First-principles data

Calculations on Os(i) in Ta4N5 [I4/m] with r²SCAN yield a Bader charge of Os of 0.91 e, a magnetic moment of Os of 0 μB, a relaxation volume of 6.1 Å³ and a shortest Os-N distance of 2.18 Å.
Calculations on the H-elimination step cyclo[C(CH2CH3)CH(O)CHCHCH]* → cyclo[C(CHCH3)CH(O)CHCHCH]* + H* on an Rh(100) slab with r²SCAN+rVV10//rev-vdW-DF2 (remark: the same calculation in rev-vdW-DF2 missed its lab check) yield an activation barrier from the adsorbed reactant of 0.46 eV.
With ωB97X-D3(BJ), we obtain for the gas-phase oxidative addition Rh(CH2CHCH2)(CO) + SiHCl3 → RhH(CH2CHCH2)(SiCl3)(CO) (remark: the bond is only partly broken in the product) a reaction entropy at 298 K and 1 bar of -178.7 J/(mol K) and a zero-point contribution to the reaction enthalpy of 3.4 kJ/mol.
With transition-state theory on r²SCAN+rVV10, we obtain for a single Co adatom on Mo(110) with Sb in a quarter of its top layer (remark: not checked against measurements; the adatom is metastable, as it's lower once it enters or rearranges the surface; functionals disagree on its spin; the added element's arrangement is assumed) a rate per path of hopping in the easiest direction (25 °C) of 0.025 s⁻¹, a rate per path of hopping in the easiest direction (100 °C) of 16 s⁻¹, a rate per path of hopping in the easiest direction (250 °C) of 25000 s⁻¹ and a rate per path of hopping in the easiest direction (400 °C) of 1.5e+06 s⁻¹.
Calculations on interstitial Cu in rutile GeO2 [P42/mnm] with HSE06 (remark: a lower state may be missing; less sure for a partly filled d or f shell; the host's gap may be too narrow; this method missed its lab check) yield a transition level above valence band (+2/+1) of 2.58 eV and a transition level below conduction band (+2/+1) of 1.20 eV.
With PBEsol ΔSCF on r²SCAN+rVV10 geometries, we obtain for a C atom (bonded to 3 H and C; one of 2 alike) of intact adsorbed SiH3(NEt2) on OH-terminated amorphous HfO2 (6.7 OH nm⁻²) (coverage 0.84 × 10¹⁴ cm⁻²) (remark: its lab check passed, but had no case like this; one small patch, and a learned potential made the glass) a core-level C 1s binding energy (from the vacuum level of the adsorbate-free surface, calibrated to one measured line) of 289.37 eV.
Calculations on the fluorine-on-oxygen substitutional defect in InGaZnO4 (amorphous, low density, 5.24 g/cm³) (oxygen site, original nearest neighbors: Ga 1.87 Å, In 2.11 Å, In 2.15 Å) with HSE06 (remark: a learned potential made the glass; not checked against measurements; one site in one model; one of its charges may have a lower form; it settled at another place or with other bonds; in a larger cell the conduction band may take its electrons) yield a transition level below conduction band (+1/-1) of -0.73 eV.
Calculations on Ge (Fd-3m) with Zn on 1.56% of the Ge sites (6.8×10²⁰ cm⁻³) (periodic array of neutral dopants, at the undoped r2SCAN lattice, no spin-orbit coupling, conduction band edge taken at L) with LAK on r²SCAN geometries (remark: not checked against measurements) yield a band velocity relative to the undoped band's (corrected for the array's band folding, at the Fermi surface) of 0.98, a spectral weight kept by the unfolded band (at the Fermi surface) of 70 %, a share of the band on Zn (at the Fermi surface) of 6.8 % and a share of the band on the replaced atom before doping (at the Fermi surface) of 1.6 %.
With r²SCAN+rVV10, we obtain for Ru(Mg) in ordered Mg0.5Zn0.5Se [P-4m2] (alloy with ordered site occupancies) a distance from the Ru atom to its nearest neighbour, Se (charge -1) of 2.55 Å and a displacement of the Ru atom from the lattice site (charge -1) of 0.01 Å.
Calculations on CF4 adsorbed on the bare (0001) facet of Ti (undissociated, 0.84 molecules/nm²) with r²SCAN+rVV10 (remark: the program warned about an electronic state; the slab's magnetism is unchecked; the slab's magnetism is probably much exaggerated) yield a work function change on adsorption of -0.10 eV and a magnitude of the adsorbate's Hirshfeld spin moment of 0.07 μB.
Calculations on Si3Ge:Sn (P-4m2, [Sn] = 3.8×10²⁰ cm⁻³, 1.04% of Si sites) (ordered alloy, charge-neutral dopants repeated periodically, Si_2Ge_2-coordinated site, cell at the pristine-host r2SCAN lattice, site symmetry mm2 (C2v), spin-orbit omitted) with TASK on r²SCAN geometries (remark: not checked against measurements; another form is close in energy, and other methods may prefer it) yield a dopant scattering potential for electrons (rms matrix element times cell volume, between states 0.57 Å⁻¹ apart and 0.21 eV from the band edge) of 28 eV Å³.
With r²SCAN+rVV10, we obtain for Zr(NEtMe)4 adsorbed on bare rutile SnO2(110) (undissociated, 0.58 molecules/nm²) (remark: the gap nearly closes, so it's sensitive to the cell and method; at best metastable, as a reacted form is lower in r2SCAN+rVV10) a nonlocal dispersion term of the adsorption energy of -1.16 eV.
Calculations on the reaction Al(iPr-amd)(C2H5)2* → Al(C2H5)2* + iPr-amd* on Al/Cu-terminated η2-CuAl(001) (axes b < c < a) (iPr-amd: N,N'-diisopropylacetamidinate) with rev-vdW-DF2 (remark: this method missed its lab check) yield an activation barrier from the adsorbed reactant of 0.08 eV and an energy of the transition state relative to the gas-phase reactant of -1.17 eV.
Calculations on interstitial germanium diffusion in wurtzite BeO (path: the lowest for long-range travel within one plane, charge 0) with r²SCAN (remark: a rival form or path lies close; it may have changed its form; not checked against measurements) yield a migration barrier at +2% biaxial strain in the (001) plane of 0.421 eV and a migration barrier at +1% strain under uniaxial stress along [100] in the most favourable orientation of 0.737 eV.
With harmonic transition-state theory on rev-vdW-DF2, we obtain for the fragmentation of surface-bound SiH3N(CH3)2 into N(CH3)2 and SiH3 adsorbates on Si-terminated NiSi2(111) after preadsorption of 8.7 × 10¹⁴ Cl atoms/cm² (lateral cell area: 1.15 nm²) (remark: this method missed its lab check on clean surfaces' barriers; the surface itself rearranges; may be too fast, as any rise to the separated fragments isn't counted) a log10 of the forward rate constant in s⁻¹ (200 °C) of -23.3, a log10 of the forward rate constant in s⁻¹ (300 °C) of -17.5, a log10 of the forward rate constant in s⁻¹ (400 °C) of -13.5 and a log10 of the reaction probability per collision from the gas (300 °C, if the layer doesn't block it) of -30.7.
Calculations on an intermediate of the gas-phase ligand exchange TiH3Cl + BH3 → TiH4 + BH2Cl (singlet, with both the old and the new bonds) with r²SCAN-D4//ωB97X-D3(BJ) (remark: not checked against measurements) yield an enthalpy at 298 K relative to the separated reactants of -90.5 kJ/mol.
Calculations on oxygen vacancy with incorporated sulfur near the interface between amorphous Al2O3 and the amorphous InGaZnO4 beneath it (at a depth of 5.1 Å in amorphous Al2O3 from interface 1) with TASK (remark: one site in one model; a metastable level in HSE06; the passivant doesn't stay bonded at the defect; the defect moves or rebonds away from this site; an unsure charge correction; the same calculation in HSE06 missed its lab check) yield a transition level above valence band of amorphous InGaZnO4 (+6/+5) of 1.36 eV.
With ωB97X-D3(BJ), we obtain for the transition state of the gas-phase protolysis Co(EtCp)2 + HI → Co(EtCp)I + EtCpH (doublet path, step 2 of 2; EtCpH: 1-ethylcyclopentadiene) a magnitude of the imaginary frequency of 54 cm-1, a total Hirshfeld charge on the first reactant's atoms of 0.54 e and a net spin population on the first reactant's atoms of 0.96.
Calculations on the reaction C3H8(g) → CH(CH3)2* + H* (dissociative adsorption; CH(CH3)2 goes to the Ga atom and H to the N atom) at two bonded surface atoms (bare Ga and bare N) on clean GaN(11-20) (1.14 nm² cell) with HSE06-D3(BJ)//r²SCAN+rVV10 (remark: r2SCAN+rVV10 missed its lab check on barriers; a lower path may exist) yield an activation barrier (from the adsorbed state) of 1.67 eV, a transition-state energy (relative to the separated reactants) of 1.11 eV, a reverse barrier of 2.06 eV and an overall barrier (largest rise from any state to a later one) of 1.67 eV.
Calculations on a surface Pt atom (bonded to 9 Pt, and to O of the adsorbate; 1.1 Å below the adsorbate-free surface's top heavy atom) beside reacted acetic acid (split into C2H3O (on O and Pt) and OH (on Pt)) on Pt(111), with a quarter layer of O in fcc hollows (2×2) (coverage 0.94 per nm²) with r²SCAN+rVV10 (remark: other products may be lower) yield a shortest bond length Pt-Pt of 2.71 Å, a longest bond length Pt-Pt of 2.88 Å and a bond length Pt-O (to the adsorbate) of 1.98 Å.
With G0W0@ωB97X-D3(BJ)//ωB97X-D3(BJ), we obtain for gaseous Nb(OEt)3 (name: triethoxoniobium) (remark: not checked against measurements) a binding energy of occupied level 7 (counted from the highest, with levels of like energy grouped) of 13.8 eV, a binding energy of occupied level 8 (counted from the highest, with levels of like energy grouped) of 14.4 eV, a binding energy of occupied level 9 (counted from the highest, with levels of like energy grouped) of 14.7 eV, a binding energy of occupied level 10 (counted from the highest, with levels of like energy grouped) of 15.9 eV, a binding energy of occupied level 11 (counted from the highest, with levels of like energy grouped) of 16.1 eV and a binding energy of occupied level 12 (counted from the highest, with levels of like energy grouped) of 16.2 eV.
With PBE0-D3(BJ)/SMD//B3LYP-D4 with no outer waters, we obtain for the aqueous conversion of [Ce(C2H3O2)3(H2O)4] (distorted tricapped trigonal prismatic, doublet, ligand bound by 5 carboxyl O) to [Ce(C2H3O2)3(H2O)5] (capped square antiprismatic, doublet, ligand bound by 4 carboxyl O) (balanced by liquid water; ligand, in any protonation state: acetate) (remark: not checked against measurements) a standard Gibbs energy change at 25 °C of 8.8 kJ/mol.
With r²SCAN, we obtain for an In atom (bonded to 5 O; to 6 O without the defect; 2.47 Å from the defect) at an O vacancy (charge +2; the missing O was bonded to 1 In and 3 Zn; nearest metals Zn at 1.8 Å, In at 2.5 Å, Zn at 2.5 Å, Zn at 2.6 Å and In at 3.3 Å) in amorphous InZnO_x (In/Zn = 1/2) (remark: not checked against measurements; a learned potential made the glass; includes a lasting rearrangement of the glass; without the cell's charged background, about 0.2 eV higher per unit of positive charge; with the core hole its sign may differ) an initial-state In 1s binding-energy shift (relative to its element's mean in the defect-free film) of 0.23 eV and an initial-state In 1s binding-energy shift (relative to the same atom without the defect) of 0.21 eV.
Calculations on the etch step CHF3(g) → CHF2 (on 3 Re) + F (on 1 Re) (CHF3 breaking its C-F bond) on bare Re(0001) (1.05 nm² cell) with RPBE//r²SCAN+rVV10 (remark: not checked against measurements) yield an adsorption energy before reaction (negative if bound) of 0.20 eV, a reaction energy (from the separated reactants to the product) of 0.27 eV and an energy of the same dissociation (from the separated reactants to its lowest product found, which may be bonded otherwise than in the equation) of 0.21 eV.
With optB88-vdW//rev-vdW-DF2, we obtain for Hf(NH2)F4 on Hf/N-terminated HfN(100) (remark: the same calculation in rev-vdW-DF2 missed its lab check) a formation energy (against Hf(s), HF(g), NH3(g) and H2(g)) of -12.45 eV.
With DD-r²SCAN, we obtain for Ge(Y)-Hf(Y) in bixbyite Y2O3 (global-minimum configuration found for each charge state) (remark: not checked against measurements) a transition level above valence band (-1/-2) of 5.96 eV, a pressure coefficient of the transition level's height above the valence band (-1/-2) of 25 meV/GPa and a pressure coefficient of the transition level's depth below the conduction band (-1/-2) of 4 meV/GPa.
With rev-vdW-DF2//r²SCAN+rVV10, we obtain for the etch step (*N)2(*NH)SiF + HF(g) + HF(g) → (*N)2SiF2 + *NH2 + HF(g) (HF breaking the Si-N back bond (to *NH), with a second HF as the proton's relay) on amorphous Si3N4 functionalized with NH2 (4.3/nm²) and NH (4.3/nm²) (1.16 nm² slab cell, reaction at the Si with starting bonds of 1.61 Å to F and 1.70, 1.78 and 1.82 Å to N, of which the 1.70 Å one is cleaved) (remark: not checked against measurements; one patch of a glass that a learned potential made; one site of one small amorphous model; other bonds change too; the surface is metastable, as it has a lower form) a reaction energy (from the separated reactants to the separated products, at the best site found) of 1.08 eV.
Calculations on the homogeneous gas-phase protolytic reaction between NbCl4F and HF producing NbCl3F2 and HCl with ωB97X-D3(BJ) yield a reaction entropy at 298 K and 1 bar of -2.1 J/(mol K) and a zero-point contribution to the reaction enthalpy of -4.2 kJ/mol.
With HSE06 (partly with r²SCAN force constants) + T-matrix and Boltzmann transport, we obtain for Al(i) in corundum-type Ga2O3 (1×10²⁰ cm⁻³ of defects in the +3 charge state, neglecting phonon-carrier scattering) (remark: the same calculation in r2SCAN missed its lab check on dopants that give free carriers; the defect's scattering is probably a little low) a lattice thermal conductivity at 300 K (perpendicular to c) of 10.5 W/(m K) and a lattice thermal conductivity at 300 K (along c) of 11.9 W/(m K).
With DD-PBE0 on HSE06 geometries, we obtain for Nb(Al) in corundum (Al2O3) (charge -1, spin 3/2, about C3 symmetry, nucleus: Nb with 6 O at 2.11 to 2.16 Å, part of the defect and with the most spin) (remark: transition-metal guests' couplings missed their lab check; the orbital term is left out, and may be large) an axial ⁹³Nb hyperfine coupling b (A∥ = a + 2b) of 0.84 MHz.
With r²SCAN, we obtain for a Zn atom (neighbours O at 1.99, 2.00 and 2.02 Å; H at 1.61 Å; nearest metal Zn at 2.70 Å; 1.61 Å from the defect) at interstitial H (charge -1; as H on metal; nearest metals Zn at 1.6 Å, Zn at 1.7 Å, Zn at 2.9 Å, Zn at 3.1 Å and Ga at 3.2 Å) in amorphous Ga-Zn oxide (Ga:Zn = 1:2) (remark: not checked against measurements; a learned potential made the glass; usually not the lowest form at this charge; without the cell's charged background, about 0.2 eV higher per unit of positive charge; with the core hole its sign may differ) an initial-state Zn 1s binding-energy shift (relative to its element's mean in the defect-free film) of 0.36 eV and an initial-state Zn 1s binding-energy shift (relative to the same atom without the defect) of 0.17 eV.
With HSE06, we obtain for Cu(Si) in 3C-SiC [F-43m] (3C polytype, charge +1, spin 1, about C3v symmetry, nucleus: Si with 4 C at 1.87 to 1.89 Å, 3.11 Å from the atom with the most spin, mean of 6 alike) (remark: the isotropic part lacks core polarization) a principal ²⁹Si hyperfine value (smallest in size) of 5.76 MHz, a principal ²⁹Si hyperfine value (middle in size) of 7.71 MHz and a principal ²⁹Si hyperfine value (largest in size) of 8.19 MHz.